Computed values

crystal	functional	remark	segregation energy (from the like site 4.3 Å deep, negative if this site is favored) [eV]
Cu_Co in CoSi(100) (Co/Si-terminated, site depth 3.0 Å)	BEEF-vdW on rescaled rev-vdW-DF2 geometries	the same calculation in rev-vdW-DF2 missed its lab check on pure metals	-0.12